## Mg6PdO8 in Fm-3m
HSE06 results
atomic volume: 10.0 Å^3/atom

## Cs3KSnO4 in Cc
r²SCAN results
atomic volume: 24.5 Å^3/atom

## Pd4H3 in Cmmm, (100) surface
r²SCAN results
work function: 5.09 eV

## MgB4 in Pnma
Boltzmann equation in r2SCAN results
r2SCAN BTE coherent share of κ_lat at 300 K: 3.88 %
average phonon broadening relative to mode frequency at 300 K from the BTE with the r2SCAN functional: 1.12 %
r2SCAN direction-averaged lattice thermal conductivity κ_L at 300 K: 14.43 W/(m·K)

## RbBiO2 in C2/c
r2SCAN+rVV10 results
atomic volume: 20.5 Å^3/atom

## PbYBiZrO6 in P4bm
r2SCAN+rVV10 results
ρ: 7.69 g/cm3
energy above the convex hull of competing phases: 85 meV/atom
E_coh: 5.93 eV/atom

## Fr2Si4O9 in C2/m
r²SCAN results
magnetic moment: 0.00 μB/atom

## TbIn3F6 in R3
r²SCAN results
atomic volume: 20.4 Å^3/atom